Computed values

formula, symmetry, case, observed, method, remark, electron effective mass [m_e]
Ca3PbSe4, "I4/mmm, #139", -, -, r2SCAN meta-GGA, -, 0.18
CHN5O3, "Cc, #9", uniaxial strain ε = -2.4% along [001], -, r2SCAN+rVV10, doubtful, 7.41
ordered Mo0.5W0.5N2, "P-6m2, #187", +3% (11-20) biaxial strain, -, r2SCAN meta-GGA, doubtful: two programs disagree under PBEsol, 0.48
SnBi4S7, "Cm, #8", uniaxial strain ε = -3% along [100], -, WC, -, 0.22
ordered LiVSe1.5S0.5, "P3m1, #156", -, -, TASK, -, 0.93
AgAu2PSe4, I-42m, -, -, HSE06 hybrid DFT, -, 0.05
K3SbO4, "P-43n, #218", -, -, BLYP+D3, -, 0.49
disodium disulfide (NaS), "Cmce, #64", under +0.75% shear between [100] and [010], -, GLLB-SC, -, 0.83
BaBiSe2F, "P4/nmm, #129", -, -, DFT (PBEsol), -, 0.14
magnesium monosulfide (MgS), "P63mc, #186", -, -, DFT (PBEsol), -, 0.25
magnesium metastannate (MgSnO3), "Cmcm, #63", -, -, WC, -, 0.24
ordered In0.4Ga0.6P0.8As0.2, "Cm, #8", pressurized to 2 GPa, -, r2SCAN meta-GGA, -, 0.10
keatite (silicon(IV) oxide), "P43212, #96", -, "SiO2 (amorphous): electron mass = 0.5 m_e (film, tunnelling effective mass, thermally grown thin oxide, Fowler-Nordheim tunnelling)", DFT (PBEsol), -, 0.54
CaAlSbS, "R3m, #160", -, -, DFT-LDA, doubtful, 0.75
C6H4BCl3N2Se, "C2/m, #12", pressurized to 6 GPa, -, rVV10, -, 2.27
silver metaniobate (AgNbO3), "R-3, #148", -, -, r2SCAN meta-GGA, -, 1.81
Sr2GeF8, "C2/m, #12", -, -, DFT (PBEsol), -, 0.71
ScInS2, "P63/mmc, #194", +1% (10-10) biaxial strain, -, r2SCAN meta-GGA, -, 0.43
Sr2AuP, "R3m, #160", -, -, N12, -, 0.38
PbMg2SeTe2, "P3m1, #156", -, -, r2SCAN meta-GGA, -, 0.63
KTlCdSnSe4, "I222, #23", -, -, DFT (PBEsol), doubtful, 0.44
Cs3AgH4, "Imm2, #44", -, -, DFT (PBEsol), doubtful, 0.73
AlHf2NbO8, I-4m2, -, -, HSE06 hybrid DFT, -, 1.17
CuGa2PS2, "I-4m2, #119", uniaxial strain ε = +3% along [001], -, r2SCAN meta-GGA, -, 0.17